PW6B95-D3(BJ)//ωB97X-D3(BJ) predicts that the reactant complex of the gas-phase reaction Si(CH3)3(N(CH3)2) + SiF(OH)(OSiH3)2 → Si(CH3)3(OSiF(OSiH3)2) + HN(CH3)2 (singlet; second reactant: a molecular model of a silanol beside a fluoride; surface modeled: silica) (remark: not checked against measurements) has an enthalpy relative to the separated reactants at 298 K of -49.7 kJ mol⁻¹. PW6B95-D3(BJ)//ωB97X-D3(BJ) predicts that the pre-reaction complex of the gas-phase reaction MoOF4 + Si(OH)(CH3)(OSiH3)2 → Mo(OSi(CH3)(OSiH3)2)(OH)F4 (singlet; second reactant: a molecular model of a silanol beside a methyl; surface modeled: a low-k organosilicate) (remark: not checked against measurements) has an enthalpy relative to the separated reactants at 298 K of -77.6 kJ mol⁻¹. PBE0-D3(BJ)//ωB97X-D3(BJ) predicts that the gas-phase adduct of MoOCl4 with N2H4 preceding protonolysis to MoO(NH2NH)Cl3 and HCl (calculated as a singlet) (remark: not checked against measurements) has an enthalpy relative to the separated reactants at 298 K of -89.2 kJ mol⁻¹. PBE0-D3(BJ)//ωB97X-D3(BJ) predicts that an intermediate of the gas-phase ligand exchange Mo(CH2CHCH2)Cp(CO)2 + AlH3 → MoHCp(CO)2 + AlH2(CH2CHCH2) (singlet spin state, old bonds retained alongside the new) (remark: not checked against measurements) has an enthalpy relative to the separated reactants at 298 K of -53.0 kJ mol⁻¹. r2SCAN-D4//ωB97X-D3(BJ) gives the reactant complex of the gas-phase reaction Hf(CH3)2Cp2 + Si(OH)2(OSiH3)2 → Hf(OSi(OH)(OSiH3)2)(CH3)Cp2 + CH4 (singlet; second reactant: a molecular model of a geminal silanol; surface modeled: silica) (remark: not checked against measurements) an enthalpy relative to the separated reactants at 298 K of -27.9 kJ mol⁻¹. PW6B95-D3(BJ)//ωB97X-D3(BJ) predicts that the reactant complex of the gas-phase ligand exchange ScBr3 + Al(CH3)3 → Sc(CH3)Br2 + Al(CH3)2Br (singlet) (remark: not checked against measurements) has an enthalpy relative to the separated reactants at 298 K of -80.9 kJ mol⁻¹. r2SCAN-D4//ωB97X-D3(BJ) predicts that the product complex of the gas-phase ligand exchange GaF3 + Zn(C2H5)2 → Ga(C2H5)F2 + Zn(C2H5)F (singlet) (remark: not checked against measurements) has an enthalpy relative to the separated reactants at 298 K of -223.4 kJ mol⁻¹. ωB97M-V//ωB97X-D3(BJ) gives the product-side complex on the gas-phase ligand-exchange pathway from MoCl5 + SiH(CH3)3 to MoHCl4 + SiCl(CH3)3 (2S+1 = 2) (remark: not checked against measurements) an enthalpy relative to the separated reactants at 298 K of -96.5 kJ mol⁻¹.